LAK on r2SCAN geometries run on low-density a-InGaZnO₄ model with ρ = 5.24 g·cm⁻³, Zn atom (neighbours O at 1.88, 1.89, 2.03 and 2.04 Å; nearest metal In at 2.79 Å; 4.38 Å from the defect) at an O vacancy (charge +1; the missing O was bonded to 1 In, 2 Ga and 1 Zn; nearest metals Ga at 1.8 Å, Ga at 1.9 Å, In at 2.7 Å, Zn at 2.9 Å and Zn at 3.7 Å) (remark: not checked against measurements; a learned potential made the glass; the isotropic part lacks core polarization; this form is never the stable one in HSE06) finished: isotropic ⁶⁷Zn hyperfine coupling = 10.3 MHz, principal ⁶⁷Zn hyperfine value (smallest in size) = 9.7 MHz, principal ⁶⁷Zn hyperfine value (middle in size) = 9.9 MHz, principal ⁶⁷Zn hyperfine value (largest in size) = 11.3 MHz
LAK + Landauer transport run on interface between fcc Cu(111) and MnP-type PdSi(010), layers listed bottom to top, 24:4 commensurate supercell, up to 1.4% strain, close-packed directions misaligned by 5° between successive crystals (remark: the same calculation in r2SCAN missed its lab check on sharp joins of pure metals; an idealized interface) finished: specific resistance = 1.04 fΩ m², mean electron reflection probability (incident from the lower Cu) = 64.3 %, mean electron reflection probability (incident from the upper PdSi) = 18.3 %, Landauer conductance per area = 0.3973 ×10¹⁵ S/m²